Computed values

compound	symmetry	theory	formation enthalpy [eV atom⁻¹]	expt.
InTe	Pnnm	r2SCAN+rVV10	-0.39	InTe (I4/mcm): formation enthalpy -17.2 kcal/mol (298 K)
Mo₂NW	C2/m	DFT-r2SCAN	-0.22	-
Cu₃Ga₂Sb₃	P3	r2SCAN+rVV10	-0.08	-
As₂CaFe	P2₁/m	DFT-PBEsol	-0.67	-